free-standing (101) slab of polar orthorhombic (Pca21) ZrO2 with 8 cation layers, polar direction c, strained +3% along both in-plane directions, compensating ions added per 39 Å² cell: 1 OH⁻ on the positive side, 1 H⁺ on the negative side
functional: PBEsol on r2SCAN+rVV10 geometries
remark: not checked against measurements
γ_surf (mean of both faces, relative to the equally strained crystal and free H2O at 0 K): 1.10 J/m2
energy relative to the bulk monoclinic (P21/c) phase without strain and free H2O at 0 K: 457.3 meV per cation
bulk energy change from the unstrained monoclinic (P21/c) phase to the parent crystal at the slab's strain: 120.7 meV per cation
adsorption energy ΔE_ads of H2O on the bare slab, normalized per pair of surface charges added (negative if stabilizing): -2.038 eV

interstitial hydrogen near the Si(001)/SiO2 interface (model 3), depth 8.3 Å in Si (interface 1), bonded to 2 Si in charge state +1 and to 1 Si in charge state -1
functional: DFT-r2SCAN
remark: one site in one model; a metastable level in HSE06; the same calculation in HSE06 missed its lab check
thermodynamic transition level ε(+1/0) relative to the Si valence band maximum: 0.57 eV
thermodynamic transition level ε(0/-1) relative to the Si valence band maximum: 0.52 eV

(10-10) 180° domain wall in wurtzite Al0.917B0.083N, zigzag inversion domain wall IDB*, one random distribution of the alloying elements, 216 sites in the model
functional: r2SCAN+rVV10
remark: not checked against measurements
domain wall energy: 244 mJ/m²
mean barrier for sideways motion of the flat domain wall by one step: 513 mJ/m²

Cu substituting for Si at the Σ7 (321)[-111] symmetric tilt grain boundary in diamond-cubic Si, charge state q = 0, one solute per 1.66 nm² of boundary
functional: DFT-HSE06
remark: not checked against measurements
min E_seg vs. substitutional solute in bulk Si (E_seg < 0: segregation favored): -1.46 eV

titanium mononitride (Fm-3m, No. 225), S bound to the Ti vacancy, S coordinated by 2 N
functional: PBEsol on rescaled r2SCAN geometries
remark: not checked against measurements; the small cell strains the interstitial, raising its energy
binding energy of interstitial sulfur to the vacancy excluding ZPE (positive for attraction): 2.58 eV
zero-point-corrected vacancy binding energy E_bind of interstitial S (ZPE from r2SCAN, positive when binding is favorable): 2.59 eV

reaction Rh(MeCp)* + O* → Rh* + cyclo[C(CH3)(O)CHCHCHCH]* on Rh(211)
functional: r2SCAN+rVV10//rev-vdW-DF2
remark: the same calculation in rev-vdW-DF2 missed its lab check; the saddle is only one stage's, and another may be higher; a much lower path may exist; DFT didn't follow the whole path; the slab's lower magnetic state isn't used
ΔE‡ from the separately adsorbed reactants: 2.24 eV

β-trisilicon tetranitride (P6_3/m, No. 176), erbium substitutional on silicon
functional: DD-RSH-CAM
remark: this charge state isn't settled
nearest-neighbour Er–N distance, charge state -1: 2.10 Å
erbium displacement from the lattice site in the -1 charge state: 0.17 Å

rutile titania, iron substitutional on titanium, charge 0, spin 2, about D2h symmetry, nucleus: Fe with 6 O at 1.87 to 2.06 Å, part of the defect and with the most spin
functional: r2SCAN on HSE06 geometries
remark: transition-metal guests' couplings missed their lab check; the orbital term is left out, and may be large
isotropic ⁵⁷Fe hyperfine coupling constant A_iso: -11.7 MHz
anisotropic ⁵⁷Fe hyperfine coupling constant b (A∥ = a + 2b): 3.37 MHz

CCN(a) → CN(a) + C(a) on a tetragonal MoSi2(112) slab terminated by Si
functional: rev-vdW-DF2
remark: not checked against measurements; the surface itself rearranges
ΔE of reaction with adsorbates at infinite separation: 1.03 eV

charge-compensated Cd-doped tetragonal Hf0.5Zr0.5O2 (P42/nmc) with Cd on 3.12% of cation sites and vacancies on 1.56% of O sites, zero stress, one Zr16Hf15CdO63 special quasirandom structure (SQS)
functional: DFT (LDA)
remark: not checked against measurements
shortest lattice parameter of the pseudocubic cell: 5.025 Å
intermediate pseudo-cubic cell parameter: 5.025 Å
pseudocubic long-axis length: 5.103 Å

Co/Si-terminated CoSi2(110) with adsorbed SiI2
functional: r2SCAN+rVV10//rev-vdW-DF2
remark: the same calculation in rev-vdW-DF2 missed its lab check on binding energies; an adsorbate has partly split
Gibbs adsorption energy within the harmonic approximation at 200 °C and 10 Pa: -1.64 eV
Gibbs adsorption energy within the harmonic approximation at 300 °C and 10 Pa: -1.38 eV
Gibbs adsorption energy within the harmonic approximation at 400 °C and 10 Pa: -1.11 eV

Ir (Fm-3m), I trapped at a vacancy, I next to 12 Ir, including the vacancy's formation, I taken from I2 gas
functional: DFT-r2SCAN
remark: not checked against measurements
heat of solution without zero-point correction: 4.85 eV
dissolution energy including zero-point vibrational energy: 4.86 eV

3-hexyne adsorbed on amorphous HfO2 with 6.7 OH per nm², molecularly adsorbed at 0.84 per nm²
functional: rev-vdW-DF2//r2SCAN+rVV10
remark: not checked against measurements; one small patch, and a learned potential made the glass
energy of adsorption, negative when adsorption is favorable: -0.77 eV

the gas-phase reaction Co(EtCp)2 → Co + [CH3][CH2][C]1[CH][CH][CH]([CH]2[CH][CH][CH][C]2[CH2][CH3])[CH]1
functional: RPBE//PBE0-D3(BJ)
remark: not checked against measurements; a ground state's spin is unsure
Δ_rH(298 K): 427.7 kJ mol⁻¹

Sn-substitutional Cd in freestanding ML 1T-SnSe2
functional: rev-vdW-DF2
remark: a lower bound, as the guest's own compounds aren't counted; not checked against measurements
neutral-state formation energy at Sn-rich chemical potentials, with hexagonal close-packed cadmium as the Cd source: 1.21 eV
neutral-state formation energy at Se-rich chemical potentials, with hexagonal close-packed cadmium as the Cd source: 0.40 eV

single gas-phase pair of neutral H and Br atoms, most stable electronic state found, E = 0 for the dissociated atoms
functional: scalar-relativistic LDA
remark: not checked against measurements
two-body interaction energy at 0.05 Å separation: 6785.7 eV
two-body interaction energy at 0.07 Å separation: 4251.8 eV
two-body interaction energy at 0.1 Å separation: 2494.6 eV
two-body interaction energy at 0.125 Å separation: 1740.2 eV
two-body interaction energy at 0.15 Å separation: 1266.8 eV
two-body interaction energy at 0.2 Å separation: 725.0 eV